| crystal | space group | system | functional | ionization energy [eV] |
|---|---|---|---|---|
| Co2V2O5(SeO3)2 | P2_1/m | (001) facet, 2 O termination above Se, from the bulk band edges | hybrid DFT (HSE06) | 6.55 |
| LiMo3O4(PO4)3 | P-1 | (010) surface, ending in 2 O (out of 3 O) over O, O (out of 3 O) and 2 P, from the bulk band edges | hybrid DFT (HSE06) | 9.17 |
| Ga2AlSb3 | I-4m2 | (116) facet, Ga2AlSb3 termination above Ga2AlSb3, from the bulk band edges | r²SCAN+rVV10 | 4.79 |
| BeZnGe2As4 | I-4 | (001) facet, half a plane of As termination above BeGe, from the bulk band edges | DFT (r2SCAN) | 5.27 |
| MnVF5 | C2/c | (001) surface, ending in half a plane of MnF over F, from the bulk band edges | r²SCAN+U | 6.32 |
| Ca4GeN4 | P2_1/c | (100) facet, Ca termination above N, from the bulk band edges | DFT (r2SCAN) | 2.96 |
| CuAu-type In0.5Ga0.5As | - | (100) facet, InAs termination above GaAs, from the bulk band edges | hybrid DFT (HSE06) | 5.05 |
| C4H14Br4N2Pb | P-1 | (001) surface, ending in half a plane of Pb over 2 Br, from the bulk band edges | hybrid DFT (HSE06) | 5.60 |